Calculated properties

Pmc21 MgZnO2 doped with 1.3×10^21 cm^-3 Sn on Mg sites (6.25% substitution), ordered-alloy model without spin-orbit coupling, periodic arrangement of neutral dopant atoms, undoped bulk r2SCAN cell dimensions | LAK on r²SCAN geometries (remark: not checked against measurements) | change in energy with doping of the lowest level arising from valence band edge splitting: -0.101 eV | SW of the lowest VBM sublevel: 47 % | doping-induced shift of the second-lowest sublevel of the split valence band edge: 0.101 eV | share of the valence-band-edge spectral weight in the second-lowest split level: 41 %
rhombohedral MoS2, gadolinium substituting for molybdenum (GdMo) | G₀W₀@r²SCAN + r²SCAN+rVV10 relaxation energies (remark: a charge may not be stable; an unsure finite-size correction; not converged with the cell's size; not checked against measurements; 4f levels left out) | E(2-/3-) - E_VBM: 1.29 eV
exit-channel complex of the gas-phase RhCl3 + Ga(CH3)3 → Rh(CH3)Cl2 + Ga(CH3)2Cl ligand exchange, multiplicity: singlet | ωB97M-V//ωB97X-D3(BJ) (remark: not checked against measurements; a ground state's spin is unsure) | enthalpy relative to the separated reactants at 298 K: -304.6 kJ mol⁻¹
zincblende SiC, phosphorus substituting for silicon neighboring hydrogen in an interstitial position (P_Si–H_i), 3C polytype, charge 0, C3v symmetry, local vibrational mode: the highest of 4 found about its light atoms, 2-fold degenerate | r2SCAN meta-GGA (remark: the defect has a further local mode, which wasn't calculated) | mode frequency (harmonic): 1456 cm-1 | harmonic mode frequency computed with fewer finite displacements for comparison across exchange-correlation functionals: 1459 cm-1 | harmonic frequency with the defect's H replaced by D: 1071 cm-1
m-HfO2, indium substituting for hafnium neighboring copper in an interstitial position (In_Hf–Cu_i), charge -1, spin 1/2, about C1 symmetry, nucleus: In with 7 O at 2.16 to 2.34 Å and 1 Cu at 2.58 Å, part of the defect, 2.58 Å from the atom with the most spin | r²SCAN on HSE06 geometries (remark: this charge is never the stable one) | quadrupolar coupling constant C_Q of ¹¹⁵In: -79.2 MHz | integrated spin magnetization in the atom's Voronoi volume: 0.001 electrons
B-substituted InGaZnO4 (R3m, 25% of the Zn sublattice, 3.1×10²¹ cm⁻³), gallium and zinc occupying different crystal layers, neutral dopant superlattice, r2SCAN cell parameters of the undoped host, site symmetry m (C_s), SOC excluded | r2SCAN meta-GGA (remark: not checked against measurements; the host is distorted throughout the cell; another form is close in energy, and other methods may prefer it) | CBM shift upon doping, with host-core alignment: -0.117 eV | band-unfolding weight of the CBM state: 93 % | B character at the bottom of the conduction band: 1.0 %
amorphous oxide with a metal composition of In:Ga:Zn = 2:1:1, O atom (neighbours In at 2.03 Å (which has 5 O), In at 2.10 Å (6 O), In at 2.12 Å (6 O)), sample 6, generated by quenching, no defect introduced, smeared by 1 eV, energy axis anchored to the peak position measured for ZnO | LAK with a full core hole on r²SCAN geometries (remark: not checked against measurements; a learned potential made the glass) | σ_peak (O K-edge absorption, 1st of 3 peaks): 1.08 Mb | maximum cross-section σ_max of O K-edge absorption peak 2 of 3: 0.78 Mb | O K-edge absorption cross section at the 3rd of 3 peaks: 0.42 Mb
Ge(111), with one Cl on each top Ge atom, after adsorbing 14.4 O per nm², reaction 1/2 O2(g) → O(surface), 1.25 nm² cell | RPBE//r²SCAN+rVV10 (remark: r2SCAN+rVV10 missed its lab check on metals; a rebuilt layer, which a real surface needn't reach) | mean energy change of the reaction on going from zero to this coverage: -1.93 eV | mean energy of reaction for raising the coverage from 7.2 per nm² to this value: -2.18 eV
NiAl [Pm-3m], lanthanum diffusion by exchange with a vacancy, replacing nickel, with a nickel-site vacancy as its partner | RPBE on r²SCAN geometries (remark: not checked against measurements; may not be converged with the cell's size; the host rearranges differently round the pair and the lone vacancy; in the lowest pair an atom of Al has filled the Ni vacancy and left its own site empty) | impurity–vacancy binding energy (positive if attractive): 1.06 eV
an antiparallel bilayer of Sb2Te3 sliding from AbCaB CbAcB to AbCaB AcBaC stacking, sites lettered from the bottom, anions in capitals | optB86b-vdW (remark: the same calculation in r2SCAN+rVV10 missed its lab check; sensitive to the choice of valence shells) | width of a shear stacking boundary according to the Frenkel-Kontorova model: 3.06 nm
O interstitial near the amorphous HfO2/amorphous In2O3 interface, interface 1, 1.0 Å inside the a-In2O3, the +2 charge state binding to 1 Hf and 2 In, the -2 state to 2 Hf and 2 In | HSE06 hybrid DFT (remark: one site in one model; this method missed its lab check) | isotropic 17O hyperfine splitting constant of the atom bearing the most spin density, in the +1 charge state: -61.4 MHz
bare C54-TiSi2(001), surface Ti atom (bonded to H and 8 Si, and to C and Si of the adsorbate; level with the adsorbate-free surface's top heavy atom) beside reacted SiMe3(OMe) (split into C3H9Si (on Si and Ti) and CH3O (on Ti)), coverage 0.64 per nm² | PBEsol ΔSCF on r²SCAN+rVV10 geometries (remark: its lab check passed, but had no case like this; the thin slab distorts; the surface is metastable, as it has a lower form; other products may be lower) | Ti 2p3/2 BE shift from the substrate signal: 0.46 eV
aqueous Si-N bond-breaking etch reaction between two HF molecules and the Si(OH)2F-NHSiH3 cluster model of SiN_x, 3 more waters included explicitly, 1 mol dm⁻³ etchant with its components already associated, proceeds associatively | ωB97M-V/SMD//B3LYP-D4 (remark: this method missed its lab check; ωB97M-V's Si-N barriers are far below those from measured etch rates) | maximum Gibbs energy rise from the reactants or any minimum to a later transition state at 25 °C: 39.7 kJ mol⁻¹ | common logarithm of the transition-state theory (TST) rate per bond per second with 1 molar pre-associated etchant at 25 °C: 5.8
LiF(100), ligand transfer F* + AlCl(CH3)2 → Cl* + AlF(CH3)2, which hands Cl to a top Li atom (originally bonded to 5 F), 1.18 nm² slab cell | RPBE//r²SCAN+rVV10 (remark: r2SCAN+rVV10 missed its lab check on barriers; no saddle was found) | reaction barrier with respect to the adsorbed reactant: 0.70 eV
amorphous In-Ga-Zn oxide (In:Ga:Zn = 1:1:4), O atom (neighbours Zn at 1.96 Å (which has 4 O), Zn at 2.04 Å (4 O), Zn at 2.05 Å (4 O), In at 2.14 Å (5 O); 2.43 Å from the defect) at an O vacancy (charge +2; the missing O was bonded to 1 In and 3 Zn; nearest metals Zn at 1.8 Å, Zn at 2.0 Å, Zn at 2.2 Å, In at 2.4 Å and Ga at 3.5 Å) | LAK ΔSCF on r²SCAN geometries (remark: not checked against measurements; a learned potential made the glass; without the cell's charged background, about 0.2 eV higher per unit of positive charge) | ΔBE(O 1s) relative to the O mean in the defect-free film: 0.24 eV
cubic BN, Cu-for-B substitution, spin-polarized, total moment 1 μB at charge state -1 and 0 μB at charge state -2 | r2SCAN meta-GGA (remark: such barriers missed their lab check, and real ones can be far lower) | classical e⁻ capture barrier (CCD curve crossing, q_initial = -1): 1.21 eV | Marcus barrier height for electron trapping at the defect with charge -1: 1.27 eV
an isolated pair of neutral Os and Tl atoms, lowest electronic state found, classical scattering by the repulsive part of the potential, by centre-of-mass energy | scalar-relativistic LDA (remark: not checked against measurements) | transport cross-section σ_tr at E = 100 eV: 5.85 Å² | transport cross-section σ_tr at E = 300 eV: 3.89 Å² | transport cross-section σ_tr at E = 1000 eV: 2.31 Å² | transport cross-section σ_tr at E = 3000 eV: 1.35 Å²
trisilylamine adsorbed on bare bixbyite In2O3(111), coverage 0.56 per nm², reacted: split into Si3NH7 (on In and O), H (on O) and H (on In), 2 Si-H bonds opened | rev-vdW-DF2//r²SCAN+rVV10 (remark: not checked against measurements; electrons probably enter the slab's conduction band, so it's sensitive to the cell and method; other products may be lower) | energy change on reactive adsorption of the gas-phase molecule (negative if exothermic): -3.04 eV
amorphous oxide with a metal composition of In:Ga:Zn = 4:1:1, In atom (bonded to 4 O; to 6 O without the defect; 2.62 Å from the defect) at an O vacancy holding one H (charge +1; as H on metal; the missing O was bonded to 4 In; nearest metals In at 2.1 Å, In at 2.3 Å, In at 2.5 Å, In at 2.6 Å and Ga at 3.3 Å) | LAK on r²SCAN geometries (remark: such values missed their lab check, which had only other elements; a learned potential made the glass) | ¹¹⁵In quadrupolar coupling constant C_Q: -245 MHz
Si(OH)2F-OSiH3 cluster model of SiO2 at the second transition state of Si–O cleavage by F⁻(aq), 6 further explicit waters, etchant at 1 mol/L, associative path; at this point: Si-O breaks | B3LYP-D4/C-PCM | distance between the central Si and the leaving O: 2.622 Å | imaginary-mode frequency ν_i (magnitude): 111 cm-1
amorphous InGaZnO4 with 6.9 OH/nm², band of the rock of CH3 bonded to Sn (the higher in wavenumber of 2 such; 2 modes per cell) at the reacting site after the step O-SnMe3* + H2O → O-SnMe2(OH)* + CH4 (earlier: SnMe4 binds at O-H and loses Me as CH4), 1.2 nm² per periodic cell | r²SCAN+rVV10 (remark: such values missed their lab check in r2SCAN+rVV10; one small patch, and a learned potential made the glass; the product may have lower forms) | intensity-weighted mean harmonic frequency: 816 cm-1 | harmonic wavenumber with deuterium substituted for hydrogen: 619 cm-1
cubic Y2O3, nitrogen substituting for oxygen (NO), total magnetic moment 1 μB for q = +2 and 0 μB for q = +1 | DD-r²SCAN (remark: one charge is never the lowest (negative U); the spin is unsure; the host also self-traps holes; such values missed their lab check) | E_em for hole capture at q = +1 (vertical, if radiative): 1.40 eV | E_abs for hole photoemission to the valence band from q = +2 (vertical): 4.12 eV
ZrB2 [P6/mmm], V_Zr–C complex | RPBE on rescaled r²SCAN geometries (remark: not checked against measurements) | common logarithm of the vacancy content per matrix atom that puts half of the C in C–vacancy complexes at 100 °C: -17.7 | common logarithm of the vacancy content per matrix atom that puts half of the C in C–vacancy complexes at 400 °C: -10.5 | common logarithm of the vacancy content per matrix atom that puts half of the C in C–vacancy complexes at 800 °C: -7.2
rutile SnO2 [P4_2/mnm], rhodium substituting for tin (RhSn), charge 0, spin 1/2, about D2h symmetry, nucleus: Sn with 6 O at 2.05 to 2.10 Å, 3.7 Å from the atom with the most spin, mean of 4 alike | HSE06 hybrid DFT (remark: the isotropic part lacks core polarization) | smallest-magnitude principal value of the ¹¹⁹Sn hyperfine tensor: 30.5 MHz | A(¹¹⁹Sn) principal value (middle in magnitude): 30.8 MHz | A(¹¹⁹Sn) principal value (largest in magnitude): 33.4 MHz
overlayer of Al2O3 on (001)-oriented GaAs terminated by gallium atoms, O atom (bonded to 2 Al at 1.82 to 1.91 Å and 1 Ga at 1.95 Å; 3.6 Å from the defect's centre; 1.2 Å into the amorphous Al2O3 from the interface) at a Ga dangling bond (backed by two As and one O) with added Cl (charge 0; 0.2 Å into the GaAs from the interface) in a stack | HSE06 ΔSCF (remark: atoms' shifts narrowly missed their lab check; one small model of the interface) | O 1s core-level shift relative to the same atom in the defect-free structure: -0.25 eV
GaAl3P4 [P-43m], Ir on Ga's site, an ordered alloy | HSE06 hybrid DFT | FWHM at 300 K of the luminescence from electron capture by a centre of charge +1: 0.28 eV
amorphous oxide with a metal composition of In:Ga:Zn = 1:3:2, Ga atom (bonded to 5 O at 1.85 to 2.16 Å), defect-free, melt-quenched sample 8 | r2SCAN meta-GGA (remark: such values missed their lab check; a learned potential made the glass) | ⁷¹Ga quadrupolar coupling constant C_Q: 16.5 MHz | asymmetry η_Q of the quadrupole coupling tensor: 0.66
gas-phase conversion of Ta(NH2)3I2 to Ta(NH2)4I via protonolysis by NH3 with release of HI | transition-state theory with Eckart tunneling on r²SCAN-D4//ωB97X-D3(BJ) (remark: the same calculation in ωB97M-V missed its lab check on rates) | log10 of the bimolecular rate constant in cm³/(molecule·s) at 100 °C (high-pressure limit): -16.9 | log10 of the bimolecular rate constant in cm³/(molecule·s) at 200 °C (high-pressure limit): -15.9 | log10 of the bimolecular rate constant in cm³/(molecule·s) at 300 °C (high-pressure limit): -15.4 | log10 of the bimolecular rate constant in cm³/(molecule·s) at 400 °C (high-pressure limit): -15.1
hydroxylated monoclinic ZrO2 (-111) facet with 4.5 μ-OH groups per nm², surface O atom (bonded to H and Zr, and to Si of the adsorbate; 0.9 Å above the adsorbate-free surface's top heavy atom) beside intact adsorbed SiH3(NiPr2), 0.75 nm⁻² coverage | r²SCAN ΔSCF on r²SCAN+rVV10 geometries (remark: its lab check passed, but had no case like this; a bond of the surface opens) | O 1s BE (vs. E_vac of the adsorbate-free surface, one-point calibration to experiment): 536.78 eV | O 1s BE shift from the substrate signal: 2.12 eV | initial-state component of the O 1s binding energy shift with respect to the substrate line: 0.85 eV | final-state (screening) contribution to the O 1s binding energy shift from the substrate line: 1.27 eV
O_i defect in amorphous In-Zn oxide, cation ratio In:Zn = 2:1, site hosting a peroxide (O₂²⁻) unit at defect charge 0, one O lying 2.11 and 2.23 Å from two In, the other 1.97 Å from Zn and 2.20 Å from In, electron chemical potential at the CBM, ½O2 reference state | HSE06 (relaxed in HSE06) (remark: a learned potential made the glass; not checked against measurements, and a related check on crystals missed; one site in one model; includes a lasting rearrangement of the glass) | formation energy at charge -1: 0.19 eV | formation energy at charge -2: -0.85 eV
shorted parallel-plate capacitor made of (0001)-oriented WZ Al0.67Sc0.33N and (111)-oriented, titanium-terminated TiN electrodes, 8 cation planes thick, zigzag ordering of the rarer cation, rock-salt TiN electrode strained to the film, abrupt single-domain, Nb substituted for all metal of the first electrode plane at the top interface, P oriented away from the top interface | PBEsol on r²SCAN+rVV10 geometries (remark: the same calculation in HSE06 missed its lab check; the electrode is strained by up to 5.6%) | Schottky barrier for electrons Φ_Bn (P away from the contact): 0.54 eV | φ_Bn at the interface where P points from the film into the electrode: 1.48 eV | E_F − E_V at the interface that the polarisation points away from: 2.37 eV | hole barrier Φ_h at the interface with positive bound polarization charge: 1.42 eV
bare GaAs (110) substrate, surface As atom (bonded to 3 Ga, and to W of the adsorbate; 0.2 Å below the adsorbate-free surface's top heavy atom) beside intact adsorbed WF6, 0.74 nm⁻² coverage | r²SCAN+rVV10 | shortest As–Ga bond: 2.44 Å | maximum As–Ga bond length: 2.47 Å | As–W(ads) bond length: 2.83 Å